Simulation summary

formula; case; theory; remark; result
Si3H8* → SiH3SiHSiH3* + H* step on PtSi(011) with Si termination, axes b < a < c, and 6.3 Cl per nm² preadsorbed; cell cross-section 1.58 nm^2; rev-vdW-DF2; "not checked against measurements; the surface itself rearranges"; reaction energy E_rxn, non-interacting separate adsorbates 0.16 eV
adsorbate-free Co(0001); "reaction AlMe2* → AlMe* + Me* (further dissociation; following AlMe3 → AlMe2* + Me*; the grafted Al is bonded to three Co of the surface), periodic surface cell, 0.84 nm²"; RPBE//r2SCAN+rVV10; not checked against measurements; "reaction energy (negative = exothermic) -0.21 eV; E_rxn to the product, at the best site located -0.26 eV"
reaction Al(CH3CH(CH2)CH3)(dmap)* → Al(dmap)* + CH3CH(CH2)CH3* on Al/Cu-terminated θ-CuAl2(101); dmap: 1-dimethylamino-2-propoxide; rev-vdW-DF2; this method puts whole depositions too far uphill; reaction energy E_rxn, non-interacting separate adsorbates 0.13 eV
the reaction cyclo[C(CCH2)CHCHCHCH]* → cyclo[C(CCH2)CCHCHCH]* + H* on Co/Si-terminated CoSi2(110); -; optB88-vdW//rev-vdW-DF2; not checked against measurements; reaction energy E_rxn, non-interacting separate adsorbates -0.09 eV
4H-SiC(0001) with a single hydrogen atom chemisorbed on each first-layer Si atom; etch step (*C)3Si• + SF4(g) → (*C)3SiF + SF3(g) (the dangling bond taking F from SF4), supercell cross-section 0.98 nm²; rev-vdW-DF2//r2SCAN+rVV10; "not checked against measurements; a structure isn't fully relaxed; on the hexagonally stacked one of this polytype's two terraces"; "relative energy of the separated products (separated reactants = 0) -2.48 eV; energy required to desorb the volatile reaction product 0.21 eV"
Ge(111), with one H on each top Ge atom; etch step (*Ge)GeH2(OH) → *GeH + GeH(OH)(g) (GeH(OH) leaving), 1.25 nm² cell; HSE06-D3(BJ)//r2SCAN+rVV10 with a CCSD(T) cluster correction; r2SCAN+rVV10 missed its lab check on desorption; reaction energy to separated products 1.62 eV
the reaction Si2H6* → SiH3SiH2* + H* on Ir(211) precovered with 1.6 hfac per nm²; 1.82 nm² cell, hfac: hexafluoroacetylacetonate; rev-vdW-DF2; "not checked against measurements; it may split as it lands; a bond is so stretched that an adsorbate may be little more than its pieces"; reaction energy E_rxn, non-interacting separate adsorbates -2.63 eV
adsorbate-free Pt(111); "reaction WF5* → WF4* + F* (further dissociation; following WF6 → WF5* + F*; the grafted W is bonded to one Pt of the surface), periodic surface cell, 1.07 nm²"; rev-vdW-DF2//r2SCAN+rVV10; "not checked against measurements; its electronic state is in doubt"; reaction energy (negative = exothermic) 0.81 eV